Calculated properties

rev-vdW-DF2 predicts that an ordered monolayer of the alcohol C8H18O (R-OH → RO* + H*, R = octyl, H* on a surface anion) on clean rutile SnO2(110) slab (remark: not checked against measurements; sensitive to the slab's thickness; a small difference, which magnifies errors; at one density or more, protons moved, so the layer isn't quite the equation's product) has an incremental reaction energy per added molecule (3.11 → 4.66 nm⁻², negative if exothermic) of -1.1 eV. PBEsol (partly with r²SCAN force constants) + T-matrix and Boltzmann transport gives substitutional Ca on the Zn site in ZnInGaO4 (indium gallium zinc oxide) (space group R3m) (ordered model, neutral, 1e20 defects/cm³) (remark: the same calculation in r2SCAN missed its lab check; the real, disordered material conducts heat much less well) a phonon thermal conductivity parallel to the c-axis at T = 300 K of 15.3 W/(m K). ωB97X-V predicts that the gas-phase oxidative addition Ni(CO)3 + N2H4 → Ni(NH2)2(CO)3 (remark: a species has a lower, rearranged form; a species is a high-lying triplet, not what would really form) has a d(N–N) of the cleaved bond in the product of 2.93 angstrom, a Mayer index of the scissile N–N bond after cleavage, in the product of 0.00, an interatomic distance of the shorter new Ni-N bond in the product of 1.84 angstrom, a Mayer BO of the shorter new Ni-N bond in the product of 0.99, a product-state d(Ni–N) for the longer new bond of 2.02 angstrom and a Mayer BO of the longer new Ni-N bond in the product of 0.78. PBEsol gives O diffusion in bulk fcc Ir (remark: the same calculation in r2SCAN missed its lab check) an excess energy of O on a substitutional site over the most favorable O configuration there of 0.00 eV and an energy penalty for interstitial occupancy by O relative to its most stable state there of 0.30 eV. PBEsol on r²SCAN geometries gives substitutional Y on the Al site in Al3Sc (scandium trialuminide) (space group Pm-3m) (rich limits set by the pure elements or spontaneous vacancies, ignoring other compounds) (remark: not checked against measurements) an Y impurity formation energy in the Al-rich limit, referenced to bulk Y of 1.74 eV and an Y impurity formation energy in the Sc-rich limit, referenced to bulk Y of 1.11 eV. rev-vdW-DF2 predicts that an ordered monolayer of the sulfonic acid C10H5F17O3S (R-SO3H → RSO3* + H*, R = 1H,1H,2H,2H-perfluorodecyl, H* on a surface anion) on pristine MgO(100) (3.79 molecules per nm², 2 per cell) has a total number of gauche linkages in the tails of 0 per cell, a ⟨N_bonds⟩ (molecule–surface) of 2.5 per molecule and an average O–Mg bond length (molecule–surface) of 2.16 angstrom. r²SCAN with semicore states gives an O atom (bonded to 3 In and 1 Zn at 2.06 to 2.40 Å) in indium zinc oxide (amorphous, 2 In per 1 Zn) (defect-free, quenched sample 4) (remark: such values missed their lab check; a learned potential made the glass) an electric quadrupole coupling constant C_Q of the O-17 nucleus of 2.89 MHz. optB88-vdW//rev-vdW-DF2 predicts that the reaction Ru(dmpd)2* + O* → Ru(CH3C(CH2)CC(CH2)CH3)(dmpd)* + OH* on Ru(10-11) (dmpd: 2,4-dimethylpentadienyl) (remark: the same calculation in rev-vdW-DF2 missed its lab check) has an E_a relative to separately adsorbed reactants of 0.96 eV. r2SCAN gives an H atom (neighbours Zn at 1.67 Å (which has 3 O), Zn at 1.68 Å (3 O); nearest O at 2.59 and 2.68 Å) at an O vacancy with one H 2.1 Å away (charge 0; as H on metal; the missing O was bonded to 1 Ga and 3 Zn; the metals nearest to the vacant site are Ga at 1.7 Å, Zn at 2.1 Å, Zn at 2.4 Å, Zn at 2.4 Å and Zn at 3.3 Å) in amorphous Ga-Zn oxide (Ga:Zn = 1:2) (remark: a learned potential made the glass; it may ionize in a larger cell; this form is never the stable one in HSE06) a N_s↑ − N_s↓ in the atom's PAW sphere of 0.005 electrons. r²SCAN on r²SCAN+rVV10 geometries predicts that a surface O atom (bonded to 3 Hf, and to Nb of the adsorbate; 0.4 Å below the adsorbate-free surface's top heavy atom) beside reacted NbCl5 (split into Cl4Nb (on Hf and O) and Cl (on Hf)) on bare monoclinic HfO2(-111) (coverage 0.76 per nm²) (remark: other products may be lower) has a Q_Bader of O (ground state) of -1.27 e and a Q_Bader of O (final state, incl. core-hole charge) of -0.81 e. RPBE//rev-vdW-DF2 predicts that the reaction Ni(EtCp)2* → Ni(EtCp)* + (EtCp)* on Ni/Si-terminated NiSi(111) precovered with 2.6 Si per nm² (1.54 nm² cell) (remark: DFT didn't follow the whole path) has an activation energy (E_a) relative to the adsorbed reactant state of 1.61 eV and a saddle-point energy with respect to the gaseous reactant of 1.27 eV. LDA gives (La, Nb) co-doped monoclinic HfO2 (P21/c) with 6.25% La and 6.25% Nb on the cation sites (clamped to the polar phase's (001) plane at +2% biaxial strain, in its own lowest orientation, one quasi-random Hf28La2Nb2O64 cell) (remark: not checked against measurements) an energy referenced to the polar Pca21 film of -59.7 meV per formula unit. r2SCAN gives an In atom (neighbours O at 2.14, 2.25, 2.25, 2.41 and 2.57 Å; H at 1.75 Å; nearest metal Zn at 3.06 Å; 1.75 Å from the defect) at an O vacancy holding one H (charge -1; as H on metal; the missing O was bonded to 4 In; nearest metals In at 2.0 Å, In at 2.5 Å, In at 2.5 Å, Ga at 2.7 Å and In at 3.2 Å) in a-In–Ga–Zn–O with cation ratio In:Ga:Zn = 10:1:1 (remark: not checked against measurements; a learned potential made the glass; it may ionize in a larger cell; metals trap two of the electrons, and in HSE06 such forms are almost never as stable as charge +1; includes a lasting rearrangement of the glass; without the cell's charged background, about 0.2 eV higher per unit of positive charge; with the core hole its sign may differ) an initial-state indium 1s core-electron binding energy minus its mean value in the film without defects of 0.46 eV and a defect-induced initial-state shift in the In 1s binding energy of the same atom of -0.30 eV. r²SCAN+rVV10 predicts that the band of the O-H stretch of weakly hydrogen-bonded OH bonded to Si (2 modes per cell) at the reacting site after the step O-HfCl3* + O → O-HfOCl2* + Cl (earlier: HfCl4 binds at O-H and loses Cl as HCl) on α-cristobalite SiO2(101) with 4.9 single silanols per nm² (1.6 nm² cell) (remark: such values missed their lab check in r2SCAN+rVV10; the product may have lower forms) has a min. harmonic freq. in the band of 3756 cm-1 and a harmonic vibrational frequency of the band's highest mode of 3779 cm-1. r²SCAN+rVV10 predicts that a single V adatom on the Au(100) surface has a shortest distance to an Au atom at the most stable adsorption site of 2.62 angstrom, an elevation above the unadsorbed surface's outermost atom at the energetically lowest site of 1.53 angstrom, a Bader charge at the most stable site of 1.09 e and a magnitude of the Hirshfeld atomic spin population N↑ − N↓ of the adatom at the minimum-energy site of 2.86 μB. rev-vdW-DF2 predicts that SiH4 on Si-terminated tetragonal WSi2(112) in the presence of preadsorbed chlorine (8.0 × 10¹⁴ atoms/cm²) (1.24 nm² cell) (remark: the surface itself rearranges; the layer rearranges into a lower form than its reference; may include a further rebuilding of the surface) has a q_ads (Bader) of 0.01 e, a ΔΦ (after minus before adsorption) of -0.01 eV and a highest harmonic vibrational frequency of the adsorbate of 2177 cm-1. r2SCAN gives an O atom (bonded to 3 Ga and 1 Zn; 3.49 Å from the defect) at an O vacancy holding one H (charge +1; as H on metal; the missing O was bonded to 1 Ga and 3 Zn; nearest metals Zn at 1.9 Å, Zn at 1.9 Å, Ga at 2.0 Å, Zn at 2.4 Å and Zn at 3.7 Å) in gallium zinc oxide (amorphous, 1 Ga per 1 Zn) (remark: not checked against measurements; a learned potential made the glass; without the cell's charged background, about 0.2 eV higher per unit of positive charge; with the core hole its sign may differ) an initial-state oxygen 1s core-electron binding energy minus its mean value in the film without defects of -0.04 eV and a defect-induced initial-state shift in the O 1s binding energy of the same atom of 0.11 eV. HSE06 predicts that substitutional Ge on the Al site paired with substitutional O on the N site in wurtzite aluminum nitride (space group P63mc) (charge -1, spin 1/2, about C1 symmetry, nucleus: Al with 1 O at 1.84 Å and 3 N at 1.90 to 1.96 Å, 2.77 Å from the atom with the most spin) (remark: this charge is never the stable one; the isotropic part lacks core polarization) has a ²⁷Al isotropic hyperfine coupling constant of 65.6 MHz and a ²⁷Al dipolar hyperfine coupling b (A_∥ = a_iso + 2b) of 10.5 MHz. r²SCAN+rVV10 predicts that the reaction AlCl3(g) → AlCl2* + Cl* (dissociative adsorption; AlCl2 goes to the In atom and Cl to the N atom) at two bonded surface atoms (bare In and bare N) on bare InN(11-20) surface (1.40 nm² cell) has a transition-state interatomic distance of the Al–In bond made in the reaction of 3.27 angstrom, a transition-state interatomic distance of the Cl–N bond made in the reaction of 1.94 angstrom, a R(Al-Cl) in the transition-state geometry, bond broken of 4.62 angstrom and a minimum possible magnitude of the imaginary frequency at the saddle point of 547 cm-1. r2SCAN predicts that a Ga atom (with a share of the trapped electrons; neighbours O at 1.90, 1.91 and 1.92 Å; nearest metal Ga at 2.55 Å; 1.57 Å from the defect) at an O vacancy (charge 0; the missing O was bonded to 2 In and 2 Ga; nearest metals Ga at 1.6 Å, Ga at 1.7 Å, In at 2.6 Å, In at 2.8 Å and Ga at 3.4 Å) in amorphous In-Ga oxide (In:Ga = 2:1) (remark: a learned potential made the glass; includes a lasting rearrangement of the glass) has a Δn_s in the atomic sphere relative to the same atom without the defect of 0.07. binary-encounter-Bethe (BEB) theory on G0W0 levels//ωB97X-D3(BJ) gives gaseous MoBr(CO)3 (name: bromotricarbonylmolybdenum) (remark: not checked against measurements) a maximum total EI cross section of 18.5 Å² and an electron energy at the peak of the ionisation cross section of 78 eV. HISS predicts that substitutional Cd on the In site in bixbyite indium oxide (on the In site with 6 O neighbours at a mean 2.19 Å, net spin 1 μB at charge 0 and 0 μB at charge -1) (remark: the host also self-traps holes; such values missed their lab check) has an E_em^vert (h⁺ capture, initial q = -1) of 0.40 eV and a vertical absorption energy for exciting a valence band electron to the defect at charge 0 of 1.79 eV. LAK on r²SCAN geometries gives an O atom (bonded to 3 Ga at 1.81 to 2.01 Å) in indium gallium oxide (amorphous, 1 In per 5 Ga) (defect-free, quenched sample 8) (remark: such values missed their lab check; a learned potential made the glass) an electric quadrupole coupling constant C_Q of the O-17 nucleus of 4.91 MHz. harmonic transition-state theory on r²SCAN+rVV10//rev-vdW-DF2 gives the bond-breaking step CH3NC(CH2)NCH2* → CH3NC(CH2)N* + CH2* on the Al/Cu-terminated (101) slab of θ-CuAl2 (remark: the same calculation in rev-vdW-DF2 missed its lab check on barriers; a lower minimum than the products' lies just after the saddle) a log10 of the backward rate constant in site⁻¹ s⁻¹ at 300 °C and unit coverages of -0.8.